HSEsol gives a two-dimensional structure of MoSnPtSe$_{6}$ (No. 146) (2L) (remark: doubtful: the cells may differ in a second way, such as a distortion that only some of them made, so their differences needn't come from the stated change) a calculated E$_{g}$^dir of 0.662 eV.